Calculated properties

1. F4InO2Sb in P2/c: r²SCAN+rVV10 theoretical density 5.56 g/cc, energy above the convex hull of competing phases 21 meV per atom, energy of cohesion 4.13 eV per atom
2. cubic perovskite strontium manganese trioxide: DFT (r2SCAN) theoretical density 5.81 g/cc, energy above the convex hull of competing phases 38 meV per atom, energy of cohesion 5.30 eV per atom
3. As2Ba3Se6 in R3c: r²SCAN+rVV10 theoretical density 5.04 g/cc, energy above the convex hull of competing phases 28 meV per atom, energy of cohesion 4.04 eV per atom
4. Nb3Fe3Si2 in R-3m: DFT (r2SCAN) theoretical density 7.58 g/cc, energy above the convex hull of competing phases 106 meV per atom, energy of cohesion 5.70 eV per atom, DOS at the Fermi level 0.59 per eV per atom
5. Ag11Cr6O24 in C2/m: r²SCAN+U theoretical density 5.82 g/cc, energy above the convex hull of competing phases 7 meV per atom, DOS at the Fermi level 0.23 per eV per atom
6. BaIrO4 in P-1: DFT (r2SCAN) theoretical density 6.62 g/cc, energy above the convex hull of competing phases 71 meV per atom, energy of cohesion 5.00 eV per atom
7. Ga2S5Zn2 in P1: DFT (r2SCAN) theoretical density 3.81 g/cc
8. Ca3Hg3Sb4 in I-43d: DFT (r2SCAN) theoretical density 7.29 g/cc, energy above the convex hull of competing phases 58 meV per atom, energy of cohesion 2.39 eV per atom
9. Al3C3Y in Pnma: DFT (r2SCAN) theoretical density 3.90 g/cc, energy above the convex hull of competing phases -82 meV per atom, energy of cohesion 5.83 eV per atom
10. Au2Hf2N in P-3m1: DFT (r2SCAN) theoretical density 15.46 g/cc, energy above the convex hull of competing phases 157 meV per atom, energy of cohesion 5.87 eV per atom, DOS at the Fermi level 0.69 per eV per atom
11. CaSc2O4 (calcium scandium oxide) in Pnma: DFT (r2SCAN) theoretical density 3.92 g/cc, energy above the convex hull of competing phases -17 meV per atom, energy of cohesion 6.76 eV per atom [observed: density 3.89 g/cm³]
12. MnS7Y4 in Cm: r²SCAN+rVV10 theoretical density 4.03 g/cc, energy above the convex hull of competing phases 23 meV per atom, energy of cohesion 5.71 eV per atom [observed: MnS7Y4 (monoclinic, Y5S7 type, C2/m): density 4 g/cm³ (X-ray density)]